LaZrPd2Sb2 (P-3m1) was studied in SevenNet-0 (machine-learned potential), where its C44 equals 26.73 GPa, its VRH Poisson's ratio equals 0.391, its aggregate compressional wave velocity V_P equals 3.892 km s⁻¹, its transverse sound velocity v_t of the polycrystalline aggregate equals 1.649 km s⁻¹ and its elastic Debye temperature θ_D equals 194.4 K. Within SevenNet-l3i5+D3(BJ) (machine-learned potential), Ba₂YO₃F (P4/nmm) is found to have a C44 of 26.25 GPa, a VRH Poisson's ratio of 0.309, an aggregate compressional wave velocity V_P of 4.734 km s⁻¹, a transverse sound velocity v_t of the polycrystalline aggregate of 2.491 km s⁻¹ and an elastic Debye temperature θ_D of 310.9 K. Within HSE06 hybrid DFT, SrMgBr₂ (R3̄m) is found to have a C44 of -0.08 GPa. CdSiTeO₆ (P312) was studied in SevenNet-l3i5 (machine-learned potential), where its C44 equals 33.57 GPa, its VRH Poisson's ratio equals 0.305, its aggregate compressional wave velocity V_P equals 5.817 km s⁻¹, its transverse sound velocity v_t of the polycrystalline aggregate equals 3.084 km s⁻¹ and its elastic Debye temperature θ_D equals 449.4 K. NaLiCuPS₄ (I4̄) was studied in DFT-LDA, where its C44 equals 26.23 GPa, its highest Γ-point phonon frequency of the simulation cell equals 523.9 cm⁻¹, its VRH Poisson's ratio equals 0.350, its aggregate compressional wave velocity V_P equals 4.915 km s⁻¹, its transverse sound velocity v_t of the polycrystalline aggregate equals 2.359 km s⁻¹ and its elastic Debye temperature θ_D equals 298.9 K. BaPbSSe (R3m) was studied in PET-OMAD-S (machine-learned potential), where its C44 equals 35.71 GPa, its VRH Poisson's ratio equals 0.288, its aggregate compressional wave velocity V_P equals 3.466 km s⁻¹, its transverse sound velocity v_t of the polycrystalline aggregate equals 1.891 km s⁻¹ and its elastic Debye temperature θ_D equals 201.3 K. CsHg₄P₂As (P4/mmm) was studied in DFT (PBEsol), where its C44 equals 4.92 GPa, its VRH Poisson's ratio equals 0.385, its aggregate compressional wave velocity V_P equals 2.048 km s⁻¹, its transverse sound velocity v_t of the polycrystalline aggregate equals 0.886 km s⁻¹ and its elastic Debye temperature θ_D equals 100.5 K. BaRh₂GeP (I4mm) was studied in PET-OMAD-S (machine-learned potential), where its C44 equals 36.63 GPa, its VRH Poisson's ratio equals 0.282, its aggregate compressional wave velocity V_P equals 4.184 km s⁻¹, its transverse sound velocity v_t of the polycrystalline aggregate equals 2.304 km s⁻¹ and its elastic Debye temperature θ_D equals 281.3 K. Within DFT (PBEsol), Hg₇S₂Te₅ (R3m) is found to have a C44 of 11.77 GPa, a VRH Poisson's ratio of 0.363, an aggregate compressional wave velocity V_P of 2.823 km s⁻¹, a transverse sound velocity v_t of the polycrystalline aggregate of 1.310 km s⁻¹ and an elastic Debye temperature θ_D of 138.7 K. Within PET-OMAD-S (machine-learned potential), Hg3Zn4Se7 (I-4m2) is found to have a C44 of 29.88 GPa, a VRH Poisson's ratio of 0.335, an aggregate compressional wave velocity V_P of 3.543 km s⁻¹, a transverse sound velocity v_t of the polycrystalline aggregate of 1.764 km s⁻¹ and an elastic Debye temperature θ_D of 201.7 K. Sr₁₀MgCd (I4/mmm) was studied in MACE-MPA-0 (machine-learned potential), where its C44 equals 11.69 GPa, its VRH Poisson's ratio equals 0.249, its aggregate compressional wave velocity V_P equals 3.001 km s⁻¹, its transverse sound velocity v_t of the polycrystalline aggregate equals 1.734 km s⁻¹ and its elastic Debye temperature θ_D equals 157.4 K. Within MACE-MPA-0 (machine-learned potential), Y₂CuAgC (P4/mmm) is found to have a C44 of 26.23 GPa, a VRH Poisson's ratio of 0.293, an aggregate compressional wave velocity V_P of 4.458 km s⁻¹, a transverse sound velocity v_t of the polycrystalline aggregate of 2.411 km s⁻¹ and an elastic Debye temperature θ_D of 298.9 K. Within SevenNet-0 (machine-learned potential), YInSe₃ (R3c) is found to have a C44 of 12.14 GPa, a VRH Poisson's ratio of 0.388, an aggregate compressional wave velocity V_P of 3.691 km s⁻¹, a transverse sound velocity v_t of the polycrystalline aggregate of 1.578 km s⁻¹ and an elastic Debye temperature θ_D of 174.3 K. Within PET-OMAD-S (machine-learned potential), ZrInSi₂ (P4/mmm) is found to have a C44 of 63.41 GPa and a VRH Poisson's ratio of 0.382. CaCu4P2 (R-3m) was studied in PET-OMAD-S (machine-learned potential), where its C44 equals 28.53 GPa, its VRH Poisson's ratio equals 0.362, its aggregate compressional wave velocity V_P equals 4.818 km s⁻¹, its transverse sound velocity v_t of the polycrystalline aggregate equals 2.242 km s⁻¹ and its elastic Debye temperature θ_D equals 309.7 K. Sc₂SbSe (P6̄m2) was studied in PET-MAD-S 1.6 (machine-learned potential), where its C44 equals 63.27 GPa, its VRH Poisson's ratio equals 0.244, its aggregate compressional wave velocity V_P equals 5.167 km s⁻¹, its transverse sound velocity v_t of the polycrystalline aggregate equals 3.007 km s⁻¹ and its elastic Debye temperature θ_D equals 347.3 K. Within PET-OMAD-S (machine-learned potential), NaCuS (P6₃/mmc) is found to have a C44 of 15.69 GPa, a VRH Poisson's ratio of 0.282, an aggregate compressional wave velocity V_P of 4.646 km s⁻¹, a transverse sound velocity v_t of the polycrystalline aggregate of 2.558 km s⁻¹ and an elastic Debye temperature θ_D of 326.0 K. Cu₂InO₄ (I4₁/a) was studied in DFT (PBEsol) (remark: doubtful), where its C44 equals 45.35 GPa, its VRH Poisson's ratio equals 0.352, its aggregate compressional wave velocity V_P equals 5.892 km s⁻¹, its transverse sound velocity v_t of the polycrystalline aggregate equals 2.819 km s⁻¹ and its elastic Debye temperature θ_D equals 434.3 K. Cs₂CdCl₃I (I4mm) was studied in PET-MAD-S 1.6 (machine-learned potential), where its C44 equals 4.55 GPa, its VRH Poisson's ratio equals 0.290, its aggregate compressional wave velocity V_P equals 2.598 km s⁻¹, its transverse sound velocity v_t of the polycrystalline aggregate equals 1.412 km s⁻¹ and its elastic Debye temperature θ_D equals 141.0 K. MgAgP (P4/nmm) was studied in PET-OMAD-S (machine-learned potential), where its C44 equals 32.55 GPa, its VRH Poisson's ratio equals 0.323, its aggregate compressional wave velocity V_P equals 5.016 km s⁻¹, its transverse sound velocity v_t of the polycrystalline aggregate equals 2.563 km s⁻¹ and its elastic Debye temperature θ_D equals 330.7 K. CdScSe2 (P4/mmm) was studied in PET-OMat-S (machine-learned potential), where its C44 equals 9.03 GPa and its VRH Poisson's ratio equals 0.345. Within PET-OMAD-S (machine-learned potential), LaTiSi₃ (P6₃/mmc) is found to have a C44 of 52.79 GPa, a VRH Poisson's ratio of 0.250, an aggregate compressional wave velocity V_P of 6.213 km s⁻¹, a transverse sound velocity v_t of the polycrystalline aggregate of 3.589 km s⁻¹ and an elastic Debye temperature θ_D of 448.6 K. Al₇As₅Sb₂ (R3m) was studied in PET-OMat-S (machine-learned potential), where its C44 equals 31.44 GPa, its VRH Poisson's ratio equals 0.256, its theoretical Vickers hardness (H_v, empirical model) equals 5.310 GPa, its aggregate compressional wave velocity V_P equals 5.330 km s⁻¹, its transverse sound velocity v_t of the polycrystalline aggregate equals 3.052 km s⁻¹ and its elastic Debye temperature θ_D equals 343.6 K. FeAu2Cu (P4/mmm) was studied in PET-OMat-S (machine-learned potential), where its C44 equals 64.02 GPa, its VRH Poisson's ratio equals 0.383, its aggregate compressional wave velocity V_P equals 3.566 km s⁻¹, its transverse sound velocity v_t of the polycrystalline aggregate equals 1.555 km s⁻¹ and its elastic Debye temperature θ_D equals 211.7 K. Pd₃Ir₃GeSi₂ (P6̄) was studied in SevenNet-0 (machine-learned potential), where its C44 equals 41.77 GPa, its VRH Poisson's ratio equals 0.409, its aggregate compressional wave velocity V_P equals 4.420 km s⁻¹, its transverse sound velocity v_t of the polycrystalline aggregate equals 1.735 km s⁻¹ and its elastic Debye temperature θ_D equals 238.9 K. Cu2CaSiS4 (I-42m) was studied in PET-OMAD-S (machine-learned potential), where its C44 equals 24.90 GPa, its VRH Poisson's ratio equals 0.387, its aggregate compressional wave velocity V_P equals 4.881 km s⁻¹, its transverse sound velocity v_t of the polycrystalline aggregate equals 2.095 km s⁻¹ and its elastic Debye temperature θ_D equals 264.3 K. Within PET-MAD-S 1.6 (machine-learned potential), TiNb₃ (P4/nmm) is found to have a C44 of 8.87 GPa, a VRH Poisson's ratio of 0.445, an aggregate compressional wave velocity V_P of 4.129 km s⁻¹, a transverse sound velocity v_t of the polycrystalline aggregate of 1.304 km s⁻¹ and an elastic Debye temperature θ_D of 168.7 K. Experimentally, Ti0.25Nb0.75 (alloy, Im-3m) has a Debye temperature of 254 K (calorimetric, low-temperature specific heat). Within rigid-ion Morse (force field), Mg3ZnGe2O8 (P-3m1) is found to have a C44 of 52.83 GPa, a VRH Poisson's ratio of 0.348, an aggregate compressional wave velocity V_P of 6.006 km s⁻¹, a transverse sound velocity v_t of the polycrystalline aggregate of 2.899 km s⁻¹ and an elastic Debye temperature θ_D of 432.3 K. Within DFT (PBEsol), HfPd₂Ni (I4/mmm) (remark: doubtful: differences from other cells or methods may come from unequal k-meshes, smearings or other settings) is found to have a C44 of 97.63 GPa. NbMo (Fd3̄m) was studied in DFT (PBEsol), where its C44 equals 66.82 GPa, its Drude plasma energy ħω_p averaged over directions equals 8.455 eV, its ρ_0λ averaged over transport directions equals 6.149 10⁻¹⁶ Ω m², its VRH Poisson's ratio equals 0.334, its aggregate compressional wave velocity V_P equals 6.025 km s⁻¹ and its transverse sound velocity v_t of the polycrystalline aggregate equals 3.011 km s⁻¹. Within PET-OMAD-S (machine-learned potential), TiNb₂B₆ (R3̄m) is found to have a C44 of 226.2 GPa, a VRH Poisson's ratio of 0.162, an aggregate compressional wave velocity V_P of 9.082 km s⁻¹, a transverse sound velocity v_t of the polycrystalline aggregate of 5.769 km s⁻¹ and an elastic Debye temperature θ_D of 912.6 K. Within PET-MAD-S 1.6 (machine-learned potential), MgCd₂STe₂ (P3m1) is found to have a C44 of 13.29 GPa, a VRH Poisson's ratio of 0.338, an aggregate compressional wave velocity V_P of 3.600 km s⁻¹, a transverse sound velocity v_t of the polycrystalline aggregate of 1.782 km s⁻¹ and an elastic Debye temperature θ_D of 189.8 K.